DFT results

PBEsol run on V2Rh2In (I4/mmm, tetragonal), at the lattice parameters of Ta2Rh2In finished: electronic density of states near the Fermi level (within about 0.2 eV) = 0.970 states/eV per atom
HSE06 run on BaSrCuP2 (Cmc21, orthorhombic) finished: electronic density of states near the Fermi level (within about 0.2 eV) = 0.411 states/eV per atom